Relaxed structures from a DFT study of interstitial Fe in YAl3N4 (Cm)

They can include metastable forms and reference structures, such as a clean host or a free molecule. Learned potentials proposed many of the starting structures, and made any amorphous part.

A periodic cell (Al27FeN36Y9, net moment 4 μB), relaxed in HSE06 with forces of up to 0.15 eV/Å left:
73
Lattice="0 -9.8123 0 9.1326 0 5.0285 -8.6343 -4.9061 5.0669" pbc="T T T"
Y 0.092 -6.549 0.07
N -0.033 -8.266 1.331
N -0.031 -4.832 1.328
N 0.102 -1.641 1.425
Al 1.654 -8.297 2.08
Al 1.66 -4.803 2.074
Al 1.814 -1.64 2.148
Al -1.41 -8.208 2.528
Fe 3.386 -6.561 2.489
Al -1.406 -4.888 2.528
Al -1.395 -1.642 2.519
N -1.33 -9.828 3.538
N 4.9 -8.184 3.469
N -1.234 -6.549 3.456
N 4.907 -4.898 3.479
N -1.331 -3.269 3.537
N 4.694 -1.639 3.464
N -4.704 -13.065 3.952
N 1.228 -11.449 4.011
N -4.706 -9.831 3.95
N 1.187 -8.234 3.956
N -4.634 -6.54 3.991
N 7.202 -6.543 4.03
N 1.183 -4.855 3.95
Al -5.662 -11.449 4.307
Al 0.322 -9.82 4.517
Al -5.536 -8.172 4.488
Al 0.389 -6.545 4.458
Al -5.537 -4.912 4.489
Al 0.322 -3.268 4.514
Al 6.308 -1.636 4.499
Al 6.41 -8.289 4.661
Al 6.413 -4.792 4.667
Y 3.208 -8.14 4.93
Y 3.203 -4.949 4.924
Y -2.816 -13.027 5.149
Y 3.175 -11.451 5.076
Y -2.819 -9.869 5.147
Y -8.613 -8.118 5.064
Y -2.701 -6.546 5.067
Y -8.618 -4.977 5.062
N -6.339 -11.448 6.092
N 3.378 -9.766 6.337
N 3.379 -3.326 6.338
N -2.135 -11.447 6.393
N -2.563 -8.185 6.406
N 3.336 -6.543 6.35
N -2.565 -4.904 6.405
N 0.198 -9.726 6.517
N 0.094 -6.543 6.519
N 0.198 -3.362 6.516
N 6 -1.638 6.516
N -5.853 -8.168 6.563
N 5.998 -8.188 6.573
N -5.854 -4.923 6.565
N 6.003 -4.899 6.577
Al -0.443 -11.45 7.12
Al 5.037 -9.812 7.14
Al -0.849 -8.17 7.145
Al 5.013 -6.542 7.142
Al -0.85 -4.916 7.143
Al 5.037 -3.276 7.141
Al 1.909 -9.735 7.444
Al 1.91 -3.359 7.444
Al -4.017 -8.18 7.547
Al 1.878 -6.546 7.472
Al -4.019 -4.912 7.546
Al -2.945 -11.444 7.977
N 1.824 -11.453 8.283
N 2.01 -8.158 8.489
N 2.009 -4.935 8.491
N -1.395 -8.131 9.044
N -1.4 -4.95 9.042

A periodic cell (Al27FeN36Y9, net moment 2 μB), relaxed in HSE06 with forces of up to 0.19 eV/Å left:
73
Lattice="0 -9.8123 0 9.1326 0 5.0285 -8.6343 -4.9061 5.0669" pbc="T T T"
Y 0.073 -6.569 0.063
N -0.052 -8.282 1.331
N -0.016 -4.876 1.345
N 0.1 -1.654 1.431
Al 1.601 -8.32 2.137
Fe 3.669 -7.248 2.136
Al 1.725 -4.929 2.058
Al 1.811 -1.675 2.15
Al -1.431 -8.217 2.524
Al -1.398 -4.896 2.541
Al -1.396 -1.659 2.52
N 4.855 -8.097 3.445
N -1.336 -9.847 3.537
N -1.262 -6.562 3.469
N -1.299 -3.28 3.547
N 4.711 -1.576 3.458
N 4.973 -4.689 3.621
N -4.708 -9.839 3.936
N 1.225 -4.932 3.932
N -4.703 -3.268 3.947
N 1.245 -11.463 4.014
N 1.126 -8.232 3.992
N -4.652 -6.546 3.969
N 7.171 -6.479 4.033
Al -5.652 -11.459 4.366
Al 0.303 -9.842 4.537
Al -5.53 -8.182 4.463
Al 0.338 -6.556 4.488
Al -5.552 -4.914 4.486
Al 0.355 -3.299 4.499
Al 6.327 -1.591 4.499
Al 6.382 -8.222 4.616
Al 6.469 -4.695 4.732
Y 3.155 -8.165 4.904
Y 3.233 -4.942 4.904
Y -2.829 -9.817 5.142
Y -8.535 -8.149 5.095
Y -2.73 -6.515 5.066
Y 3.197 -1.661 5.062
Y -2.812 -12.998 5.156
N -6.327 -11.433 6.18
N 3.363 -9.769 6.307
N 3.34 -6.555 6.3
N 3.355 -3.352 6.325
N -2.227 -11.383 6.434
N -2.549 -8.147 6.419
N -2.561 -4.876 6.398
N 0.182 -9.739 6.534
N 0.092 -6.521 6.523
N 0.172 -3.329 6.513
N 5.986 -1.638 6.514
N -5.843 -8.212 6.569
N 5.988 -8.183 6.551
N -5.889 -4.957 6.553
N 6.015 -4.887 6.61
Al -0.533 -11.434 7.12
Al 5.025 -9.811 7.122
Al 5.013 -6.544 7.127
Al -0.857 -4.888 7.148
Al 5.019 -3.287 7.147
Al -0.834 -8.142 7.167
Al 1.909 -9.758 7.447
Al 1.895 -3.343 7.447
Al 1.886 -6.538 7.453
Al -4.026 -4.893 7.514
Al -3.993 -8.12 7.567
Al -3.05 -11.222 8.028
N 1.865 -11.455 8.323
N 2.022 -8.156 8.46
N 1.995 -4.934 8.484
N -1.417 -14.696 9.037
N -1.308 -8.047 9.074
Y 0.5 -4.994 10.089

A periodic cell (Al27FeN36Y9, charge -1, net moment 1 μB), relaxed in HSE06 with forces of up to 0.15 eV/Å left:
73
Lattice="0 -9.8123 0 9.1326 0 5.0285 -8.6343 -4.9061 5.0669" pbc="T T T"
N 0.074 -8.246 1.412
N 0.208 -4.998 1.362
N 0.194 -1.623 1.362
N 2.817 -6.692 2.141
Al 1.859 -4.973 2.227
Al 1.826 -1.643 2.261
N 2.818 -9.823 2.368
Al 1.642 -8.31 2.391
Al -1.321 -4.943 2.449
Al -1.365 -8.191 2.538
Al -1.314 -1.62 2.471
Al 4.7 -9.796 2.626
N -1.258 -3.297 3.406
N -1.319 -9.853 3.53
N -1.29 -6.522 3.495
N 4.866 -4.909 3.482
N 4.901 -1.687 3.491
N 4.996 -8.181 3.59
N -4.63 -9.676 3.736
Al -5.494 -11.329 3.828
N -4.646 -6.494 3.837
N -4.558 -3.228 3.761
Al -5.532 -4.832 3.944
N 1.163 -11.503 4.081
N 1.237 -4.911 4.058
N 1.053 -8.194 4.161
Al -5.529 -8.117 4.309
Al 6.472 -4.921 4.48
Al 0.324 -3.304 4.497
Al 6.474 -1.64 4.488
Al 0.273 -9.851 4.587
Al 6.548 -8.167 4.561
Al 0.297 -6.53 4.558
Y 3.191 -8.144 4.801
Y 3.225 -11.368 4.895
Y -8.382 -4.913 5.048
Y 3.262 -4.896 4.974
Y -2.696 -13.053 5.111
Y -8.317 -11.536 5.075
Y -2.871 -9.856 5.093
Y -8.528 -8.214 5.118
Y -2.799 -6.514 5.083
Fe -5.399 -12.637 5.684
N 3.378 -9.72 6.231
N 3.381 -6.582 6.265
N 3.423 -3.206 6.255
N -2.565 -8.189 6.362
N -2.561 -4.898 6.438
N 6.076 -4.909 6.445
N -2.472 -11.432 6.467
N 0.065 -9.78 6.534
N 6.116 -8.139 6.502
N 0.04 -6.541 6.517
N 0.032 -3.276 6.462
N 6.097 -1.59 6.455
N -5.794 -8.206 6.625
Al 5.115 -9.708 6.959
Al 5.099 -6.559 7.013
Al 5.168 -3.238 6.96
Al -0.872 -8.174 7.142
Al -0.779 -11.425 7.198
Al -0.838 -4.905 7.18
Al 1.815 -3.231 7.235
Al 1.839 -9.71 7.313
Al 1.832 -6.555 7.325
Al -3.959 -8.188 7.567
Al -3.867 -11.502 7.675
N 1.934 -11.387 8.145
N 1.939 -4.872 8.155
N 1.967 -8.128 8.411
N -1.291 -8.188 9.035
N -1.19 -11.435 9.093
N -1.229 -4.918 9.07

A periodic cell (Al27FeN36Y9, charge -2), relaxed in HSE06:
73
Lattice="0 -9.8123 0 9.1326 0 5.0285 -8.6343 -4.9061 5.0669" pbc="T T T"
N 0.067 -8.284 1.447
N 0.248 -5.008 1.379
N 0.236 -1.686 1.377
N 2.853 -6.699 2.229
Al 1.665 -8.382 2.397
Al 1.815 -4.984 2.385
N 2.813 -3.344 2.355
Al 1.772 -1.721 2.437
Al -1.389 -8.199 2.544
Al -1.287 -4.936 2.474
Al -1.289 -1.648 2.5
N 2.815 -9.914 2.579
Al 4.719 -9.838 2.673
Al 4.697 -3.314 2.669
Al -5.444 -7.987 3.314
N -1.278 -3.312 3.443
N -1.387 -9.854 3.538
N -1.362 -6.54 3.507
N -4.623 -9.613 3.59
N 5.049 -8.21 3.596
N 4.987 -4.978 3.572
N 5.012 -1.68 3.57
N -4.54 -12.887 3.669
N -4.631 -6.354 3.713
Al -5.541 -11.264 3.773
Al -5.56 -4.648 3.989
N 1.035 -11.486 4.196
N 1.023 -8.205 4.175
N 1.122 -4.982 4.172
Al 6.582 -4.936 4.509
Al 6.571 -1.641 4.52
Al 0.195 -9.844 4.605
Al 6.61 -8.166 4.556
Al 0.212 -6.571 4.586
Al 0.263 -3.326 4.57
Y 3.197 -8.143 4.75
Y 3.202 -1.57 4.81
Y 3.244 -4.906 4.897
Y -2.788 -13.092 5.103
Y -8.193 -11.585 5.099
Y -2.972 -9.864 5.094
Y -8.372 -8.251 5.075
Y -2.897 -6.555 5.099
Y -8.309 -4.932 5.071
Fe -5.43 -12.503 5.676
N 3.393 -9.725 6.182
N 3.426 -3.236 6.186
N 3.413 -6.603 6.285
N -2.494 -11.456 6.439
N -2.634 -8.224 6.409
N -2.594 -4.94 6.436
N 6.163 -4.845 6.428
N 6.168 -1.589 6.434
N -0.017 -9.776 6.52
N 6.122 -8.111 6.476
N -0.045 -6.546 6.517
N -0.009 -3.295 6.497
Al 5.188 -9.767 6.849
Al 5.204 -6.41 6.921
Al 5.177 -3.197 6.913
Al -0.795 -11.441 7.194
Al 1.762 -9.737 7.185
Al -0.912 -8.183 7.16
Al 1.741 -6.467 7.225
Al -0.877 -4.904 7.187
Al 1.803 -3.221 7.192
Al -3.82 -11.522 7.714
N 1.898 -11.361 8.059
N 1.929 -4.846 8.124
N 1.894 -8.102 8.199
N -1.111 -11.455 9.099
N -1.186 -8.194 9.069
N -1.163 -4.915 9.087

A periodic cell (Al27FeN36Y9, charge -2, net moment 2 μB), relaxed in HSE06 with forces of up to 0.18 eV/Å left:
73
Lattice="0 -9.8123 0 9.1326 0 5.0285 -8.6343 -4.9061 5.0669" pbc="T T T"
N 0.049 -8.244 1.444
N 0.258 -4.973 1.374
N 0.252 -1.64 1.377
N 2.855 -6.625 2.363
Al 1.809 -4.939 2.412
N 2.811 -3.297 2.355
Al 1.776 -1.67 2.444
Al 1.575 -8.362 2.485
Al -1.283 -4.919 2.468
Al -1.282 -1.635 2.488
Al -1.403 -8.191 2.556
N 2.812 -9.852 2.664
Al 4.729 -9.808 2.682
Al 4.822 -6.573 2.684
Al 4.697 -3.286 2.674
Al -5.432 -8.049 3.206
N -1.266 -3.295 3.432
N -1.395 -9.847 3.541
N -1.374 -6.52 3.505
N -4.631 -9.694 3.592
N 5.053 -8.181 3.609
N 5.009 -4.93 3.58
N -4.474 -3.144 3.559
N 5.022 -1.653 3.566
Al -5.5 -11.385 3.749
N -4.606 -6.428 3.671
Al -5.53 -4.71 3.94
N 1.033 -11.464 4.202
N 0.974 -8.192 4.234
N 1.103 -4.958 4.184
Al 6.603 -4.911 4.502
Al 6.593 -1.623 4.5
Al 0.173 -9.847 4.635
Al 6.611 -8.169 4.56
Al 0.189 -6.544 4.602
Al 0.264 -3.305 4.572
Y 3.187 -8.179 4.739
Y 3.206 -1.577 4.802
Y 3.244 -4.95 4.883
Y -2.788 -13.076 5.07
Y -8.256 -11.546 5.088
Y -2.982 -9.841 5.099
Y -8.331 -8.211 5.079
Y -2.919 -6.542 5.101
Y -8.279 -4.891 5.059
Fe -5.543 -12.636 5.872
N 3.423 -3.256 6.144
N 3.397 -9.744 6.2
N 3.424 -6.643 6.284
N -2.528 -11.451 6.43
N -2.631 -8.208 6.414
N -2.602 -4.908 6.428
N 6.187 -4.868 6.4
N 6.194 -1.6 6.401
N -0.027 -9.794 6.544
N 6.122 -8.138 6.481
N -0.054 -6.537 6.522
N -0.017 -3.283 6.492
Al 5.204 -9.815 6.848
Al 5.205 -3.224 6.828
Al 5.227 -6.432 6.907
Al -0.823 -11.452 7.184
Al 1.76 -9.781 7.202
Al -0.906 -8.175 7.162
Al 1.738 -6.493 7.211
Al -0.88 -4.891 7.177
Al 1.805 -3.251 7.168
N 1.914 -11.411 8.08
N 1.941 -4.871 8.085
N 1.896 -8.134 8.178
N -1.129 -11.448 9.089
N -1.156 -8.175 9.071
N -1.151 -4.895 9.072

A periodic cell (Al27FeN36Y9, charge -4), relaxed in HSE06 with forces of up to 0.14 eV/Å left:
73
Lattice="0 -9.8123 0 9.1326 0 5.0285 -8.6343 -4.9061 5.0669" pbc="T T T"
N 0.055 -8.294 1.433
N 0.229 -5.009 1.383
N 0.189 -1.706 1.404
N 2.849 -6.703 2.231
Al 1.653 -8.394 2.387
Al 1.797 -4.97 2.391
Al 1.784 -1.759 2.396
Al -1.418 -8.206 2.528
Al -1.32 -4.949 2.475
Al -1.325 -1.647 2.51
N 2.819 -9.922 2.562
Al 4.735 -9.838 2.663
N 2.841 -3.366 2.691
Al 4.746 -3.304 2.69
N -1.417 -9.845 3.549
N -1.386 -6.561 3.512
N -1.312 -3.321 3.453
N -4.63 -9.642 3.567
N 5.074 -8.212 3.569
N -4.628 -6.316 3.623
N 5.045 -4.983 3.551
N 5.047 -1.66 3.568
N -4.556 -3.086 3.669
Al -5.53 -11.264 3.769
Al -5.56 -7.992 4.035
Al -5.553 -4.676 3.962
N 0.998 -11.473 4.169
N 1.006 -8.211 4.152
N 1.059 -4.991 4.154
Al 6.63 -8.175 4.549
Al 6.612 -4.933 4.523
Al 6.597 -1.637 4.535
Al 0.178 -9.842 4.606
Al 0.194 -6.58 4.591
Al 0.248 -3.322 4.559
Y 3.195 -8.132 4.717
Y 3.184 -1.593 4.75
Y 3.227 -4.818 4.79
Y -2.808 -13.094 5.1
Y -8.179 -11.583 5.096
Y -3.017 -9.844 5.101
Y -8.307 -8.246 5.071
Y -2.959 -6.558 5.083
Y -8.26 -4.963 5.076
Fe -5.432 -12.514 5.673
N 3.385 -9.749 6.1
N 3.384 -6.514 6.111
N 3.426 -3.218 6.182
N -2.479 -11.452 6.42
N -2.594 -8.209 6.414
N 6.114 -8.115 6.436
N -2.574 -4.947 6.423
N 6.156 -4.863 6.422
N 6.157 -1.586 6.438
N 0.008 -9.779 6.52
N -0.011 -6.541 6.513
N 0.004 -3.288 6.493
Al 5.115 -9.723 6.845
Al 5.101 -6.459 6.884
Al 5.169 -3.202 6.908
Al -0.775 -11.431 7.182
Al 1.827 -9.705 7.169
Al -0.865 -8.172 7.163
Al 1.834 -6.492 7.185
Al -0.845 -4.918 7.175
Al 1.821 -3.22 7.19
Al -3.798 -11.518 7.711
N 1.906 -11.354 8.058
N 1.928 -8.097 8.125
N 1.935 -4.849 8.11
N -1.089 -11.461 9.09
N -1.168 -8.186 9.061
N -1.127 -4.915 9.082

A periodic cell (Al27FeN36Y9, charge -4, net moment 2 μB), relaxed in HSE06 with forces of up to 0.19 eV/Å left:
73
Lattice="0 -9.8123 0 9.1326 0 5.0285 -8.6343 -4.9061 5.0669" pbc="T T T"
N 0.006 -8.257 1.43
N 0.232 -4.981 1.379
N 0.227 -1.65 1.395
N 2.868 -6.6 2.366
Al 1.791 -4.919 2.405
Al 1.771 -1.697 2.44
Al 1.534 -8.388 2.469
Al -1.454 -8.193 2.544
Al -1.321 -4.941 2.471
Al -1.318 -1.625 2.491
N 2.812 -9.859 2.614
Al 4.745 -9.804 2.667
Al 4.851 -6.564 2.678
N 2.831 -3.304 2.699
Al 4.746 -3.272 2.681
N -1.289 -3.297 3.424
N -4.635 -9.784 3.548
N -1.413 -6.539 3.527
N -4.442 -3.169 3.547
N -1.432 -9.838 3.559
N 5.075 -8.182 3.577
N -4.642 -6.386 3.59
N 5.067 -4.929 3.553
N 5.055 -1.629 3.556
Al -5.49 -11.434 3.74
Al -5.519 -4.7 3.906
Al -5.51 -8.098 4.019
N 0.993 -11.443 4.191
N 0.952 -8.198 4.207
N 1.037 -4.972 4.16
Al 6.632 -4.914 4.51
Al 0.251 -3.303 4.547
Al 6.616 -1.618 4.504
Al 0.148 -9.839 4.647
Al 6.628 -8.175 4.55
Al 0.165 -6.554 4.615
Y 3.177 -8.155 4.697
Y 3.195 -1.608 4.747
Y 3.223 -4.848 4.759
Y -2.779 -13.068 5.074
Y -8.22 -11.549 5.085
Y -3.049 -9.82 5.11
Y -8.289 -8.215 5.079
Y -3.008 -6.552 5.091
Y -8.246 -4.913 5.054
Fe -5.554 -12.645 5.903
N 3.383 -9.761 6.091
N 3.384 -6.533 6.086
N 3.43 -3.242 6.15
N -2.501 -11.434 6.418
N -2.573 -8.188 6.42
N 6.1 -8.144 6.438
N -2.58 -4.922 6.411
N 6.177 -4.896 6.389
N 6.189 -1.591 6.386
N 0.004 -6.539 6.533
N -0.011 -3.283 6.476
N 0.02 -9.787 6.556
Al 5.116 -9.774 6.83
Al 5.215 -3.237 6.81
Al 5.096 -6.491 6.86
Al -0.788 -11.433 7.177
Al 1.853 -9.741 7.193
Al -0.854 -8.165 7.166
Al 1.86 -6.516 7.189
Al -0.845 -4.914 7.163
Al 1.813 -3.249 7.156
N 1.925 -11.409 8.065
N 1.956 -8.125 8.147
N 1.945 -4.866 8.079
N -1.099 -11.456 9.08
N -1.138 -8.17 9.066
N -1.119 -4.893 9.062

A periodic cell (Al27FeN36Y9, charge +4, net moment 4 μB), relaxed in HSE06 with forces of up to 0.15 eV/Å left:
73
Lattice="0 -9.8123 0 9.1326 0 5.0285 -8.6343 -4.9061 5.0669" pbc="T T T"
Y 0.029 -9.749 0.072
Y 0.028 -3.373 0.073
N 0.156 -1.654 1.283
N 0.22 -7.979 1.45
N 0.217 -5.147 1.451
Al 2.181 -8.254 1.998
Al 2.176 -4.859 2.007
Al 1.87 -1.651 2.047
Al -1.505 -8.251 2.424
Al -1.505 -4.871 2.423
Al -1.362 -1.654 2.39
Fe 0.498 -6.564 2.605
N -1.207 -9.823 3.364
N 4.659 -8.205 3.385
N 4.661 -4.911 3.383
N -1.207 -3.297 3.363
N 4.754 -1.652 3.436
N -1.22 -6.558 3.456
N -4.631 -9.819 3.932
N 1.245 -8 3.87
N -4.659 -6.555 3.924
N 1.251 -5.098 3.876
N -4.63 -3.288 3.933
N 1.29 -1.648 3.9
Al -5.503 -11.46 4.391
Al 0.368 -9.846 4.42
Al -5.518 -8.196 4.424
Al 6.284 -8.196 4.414
Al -5.516 -4.914 4.422
Al 6.287 -4.913 4.412
Al 0.371 -3.268 4.418
Al 6.357 -1.649 4.479
Al 0.448 -6.546 4.924
Y -2.705 -9.811 5.018
Y 3.202 -8.181 5.026
Y 3.212 -4.933 5.029
Y -2.703 -3.304 5.017
Y 3.226 -1.65 5.013
Y -2.763 -6.557 5.065
N -2.548 -11.464 6.317
N 3.343 -9.812 6.342
N 3.344 -3.299 6.343
N 0.119 -9.805 6.44
N -2.53 -8.189 6.383
N 3.288 -6.559 6.377
N -2.531 -4.926 6.383
N 0.117 -3.305 6.441
N -5.733 -11.462 6.482
N 5.99 -8.178 6.457
N -5.774 -8.147 6.481
N -5.772 -4.968 6.48
N 5.988 -4.934 6.456
N 6.017 -1.649 6.482
N 0.098 -6.554 6.704
Al -0.854 -11.461 7.031
Al 5.032 -9.846 7.097
Al 5.004 -6.557 7.102
Al 5.033 -3.265 7.098
Al -0.864 -8.223 7.192
Al -0.866 -4.886 7.193
Al 1.877 -3.301 7.45
Al -3.947 -11.464 7.497
Al 1.877 -9.816 7.451
Al -3.977 -8.16 7.512
Al -3.976 -4.957 7.513
Al 1.896 -6.559 7.602
N 1.999 -11.464 8.421
N 1.956 -8.224 8.526
N 1.957 -4.893 8.524
N -1.495 -11.46 8.917
N -1.387 -14.695 9.054
N -1.386 -8.224 9.053
Y 0.435 -11.468 9.87

A periodic cell (Al27FeN36Y9), relaxed in HSE06 with forces of up to 0.14 eV/Å left:
73
Lattice="0 -9.8123 0 9.1326 0 5.0285 -8.6343 -4.9061 5.0669" pbc="T T T"
Y 0.026 -9.728 0.094
Y 0.027 -3.357 0.093
N 0.15 -1.637 1.327
N 0.303 -8.046 1.475
N 0.304 -5.035 1.475
Al 2.219 -8.004 1.787
Al 2.223 -5.081 1.783
Al 1.855 -1.636 2.093
Al -1.374 -1.638 2.438
Al -1.324 -8.185 2.517
Al -1.323 -4.901 2.519
Fe 0.74 -6.538 2.829
N -1.265 -9.841 3.433
N 4.713 -8.169 3.394
N 4.714 -4.918 3.395
N -1.266 -3.245 3.436
N 4.733 -1.637 3.412
N -1.264 -6.545 3.519
N -4.604 -9.749 3.793
N -4.607 -3.332 3.79
N -4.683 -6.539 3.881
N 7.216 -9.778 4.02
N 7.216 -3.304 4.021
N 1.266 -1.634 3.968
Al -5.41 -11.447 4.184
N 0.948 -8.073 4.3
N 0.938 -5.009 4.306
Al -5.519 -8.18 4.376
Al -5.52 -4.902 4.376
Al 0.312 -9.805 4.542
Al 6.306 -8.16 4.483
Al 6.305 -4.922 4.484
Al 0.31 -3.276 4.545
Al 6.343 -1.635 4.475
Y 3.044 -8.118 4.888
Y 3.039 -4.966 4.884
Y -2.781 -13.067 5.049
Y -2.777 -9.83 5.049
Al 0.177 -6.543 4.997
Y 3.221 -1.636 5.018
Y -2.829 -6.543 5.059
N -5.358 -11.45 6.068
N 3.334 -9.736 6.271
N 3.301 -6.541 6.33
N 3.333 -3.349 6.269
N -2.433 -11.448 6.372
N -2.534 -8.184 6.381
N -2.535 -4.901 6.379
N 5.997 -1.636 6.445
N -5.742 -8.188 6.469
N 6.078 -8.147 6.473
N -5.745 -4.894 6.469
N 6.079 -4.935 6.475
N 0.104 -13.071 6.588
N 0.103 -9.825 6.584
N 0.021 -6.543 6.849
Al 5.065 -9.748 7.006
Al 5.063 -3.335 7.004
Al 5.037 -6.54 7.051
Al -0.801 -11.448 7.164
Al -0.881 -8.22 7.238
Al -0.88 -4.863 7.237
Al 1.882 -9.786 7.441
Al 1.882 -3.301 7.441
Al -3.892 -11.449 7.475
Al -3.99 -8.177 7.513
Al -3.99 -4.91 7.512
Al 1.875 -6.544 7.556
N 2.026 -11.448 8.397
N 1.96 -8.2 8.521
N 1.959 -4.887 8.522
N -1.418 -11.446 9.035
Y 0.538 -11.448 10.029

A periodic cell (Al27FeN36Y9, net moment 2 μB), relaxed in HSE06 with forces of up to 0.14 eV/Å left:
73
Lattice="0 -9.8123 0 9.1326 0 5.0285 -8.6343 -4.9061 5.0669" pbc="T T T"
Y 0.148 -6.543 0.106
N 0.069 -8.284 1.338
N 0.068 -4.802 1.34
N 0.146 -1.638 1.373
Al 1.698 -8.56 2.117
Al 1.688 -4.512 2.127
Al 1.855 -1.635 2.107
Al -1.371 -8.208 2.491
Al -1.374 -4.885 2.491
Al -1.338 -1.64 2.493
Fe 2.175 -6.537 2.818
N -1.241 -9.83 3.507
N 4.853 -8.224 3.466
N -1.225 -6.546 3.45
N 4.853 -4.872 3.465
N -1.242 -3.263 3.509
N 4.73 -1.641 3.458
N -4.617 -9.793 3.928
N -4.639 -6.543 3.948
N -4.616 -3.295 3.924
N 1.274 -11.448 3.985
N 1.217 -8.196 4.005
N 1.215 -4.885 4.01
Al -5.474 -11.453 4.408
Al -5.509 -8.175 4.447
Al -5.509 -4.913 4.445
Al 6.409 -8.181 4.511
Al 6.409 -4.907 4.51
Al 6.329 -1.637 4.482
Al 0.361 -9.831 4.553
Al 0.317 -6.542 4.578
Al 0.36 -3.252 4.557
Y 3.26 -8.15 4.967
Y -2.736 -6.546 5.039
Y 3.262 -4.94 4.968
Y -2.746 -13.059 5.11
Y -2.744 -9.845 5.109
Y 3.22 -1.638 5.053
N -5.583 -11.468 6.33
N 3.362 -9.792 6.355
N -2.546 -8.166 6.383
N 3.377 -6.546 6.36
N -2.546 -4.926 6.383
N 3.362 -3.298 6.354
N -2.47 -11.452 6.466
N 6.04 -8.18 6.519
N -5.793 -8.091 6.543
N 0.11 -6.544 6.542
N -5.792 -4.994 6.542
N 6.039 -4.908 6.518
N 6.035 -1.638 6.503
N 0.127 -9.81 6.553
N 0.127 -3.278 6.555
Al 5.066 -9.801 7.109
Al -0.854 -8.181 7.147
Al 5.069 -6.544 7.112
Al -0.854 -4.907 7.147
Al 5.066 -3.288 7.107
Al -0.791 -11.45 7.214
Al 1.904 -9.809 7.487
Al 1.916 -6.548 7.478
Al 1.905 -3.287 7.487
Al -3.935 -11.455 7.602
Al -3.971 -8.173 7.553
Al -3.971 -4.923 7.553
N 2.013 -11.454 8.471
N 2.016 -8.178 8.478
N 2.017 -4.919 8.477
N -1.407 -8.153 9.008
N -1.406 -4.935 9.009
N -1.296 -11.45 9.1
Y 0.493 -8.125 10.045
Y 0.496 -4.962 10.045

A periodic cell (Al27FeN36Y9, charge -3, net moment 1 μB), relaxed in HSE06 with forces of up to 0.14 eV/Å left:
73
Lattice="0 -9.8123 0 9.1326 0 5.0285 -8.6343 -4.9061 5.0669" pbc="T T T"
N 0.227 -4.987 1.373
N 0.211 -1.686 1.389
N 0.041 -8.267 1.451
N 2.839 -6.687 2.259
Al 1.621 -8.363 2.417
Al 1.781 -4.962 2.39
Al 1.754 -1.727 2.433
N 2.788 -9.901 2.545
Al -1.424 -8.196 2.54
Al -1.316 -4.938 2.475
N 2.825 -3.345 2.535
Al -1.317 -1.645 2.501
Al 4.717 -9.822 2.636
Al 4.73 -3.294 2.674
N -1.31 -3.311 3.448
N -1.406 -9.848 3.541
N -1.38 -6.544 3.519
N 5.029 -4.965 3.545
N -4.614 -9.663 3.577
N 5.06 -8.209 3.573
N -4.619 -6.411 3.621
N 5.026 -1.652 3.558
Al -5.533 -11.279 3.741
N -4.574 -3.104 3.674
Al -5.513 -8.052 3.851
Al -5.485 -4.75 3.925
N 1.009 -11.476 4.195
N 1.002 -8.204 4.183
N 1.073 -4.978 4.159
Al 6.619 -8.178 4.545
Al 6.595 -4.932 4.517
Al 6.582 -1.629 4.523
Al 0.177 -9.839 4.612
Al 0.198 -6.568 4.601
Al 0.242 -3.32 4.573
Y 3.193 -8.136 4.722
Y 3.229 -4.83 4.798
Y 3.194 -1.588 4.774
Y -2.804 -13.101 5.124
Y -8.215 -11.573 5.092
Y -2.98 -9.867 5.107
Y -8.341 -8.231 5.061
Y -2.932 -6.535 5.095
Y -8.276 -4.922 5.082
Fe -5.44 -12.492 5.71
N 3.387 -9.746 6.12
N 3.384 -6.517 6.122
N 3.429 -3.225 6.184
N -2.453 -11.458 6.438
N -2.615 -8.204 6.398
N 6.112 -8.127 6.436
N -2.536 -4.946 6.45
N 6.145 -4.873 6.427
N 6.152 -1.59 6.434
N -0.002 -9.774 6.525
N -0.001 -6.545 6.529
N 0.031 -3.299 6.513
Al 5.136 -9.736 6.838
Al 5.12 -6.482 6.863
Al 5.174 -3.207 6.9
Al -0.76 -11.441 7.194
Al 1.803 -9.717 7.162
Al -0.885 -8.171 7.157
Al 1.827 -6.493 7.194
Al -0.832 -4.916 7.192
Al 1.837 -3.232 7.213
Al -3.786 -11.51 7.713
N 1.899 -11.349 8.059
N 1.93 -8.108 8.147
N 1.974 -4.869 8.146
N -1.107 -11.459 9.095
N -1.181 -8.185 9.062
N -1.126 -4.914 9.095
